Calculated properties

In4Ga2As2PSb3 (C2) was studied in WC (remark: doubtful: it includes the strain energy of another functional's geometry), where its E_mix (ref. In4Ga2P3Sb3 and In4Ga2As3Sb3, both C2) equals -1.132 meV atom⁻¹.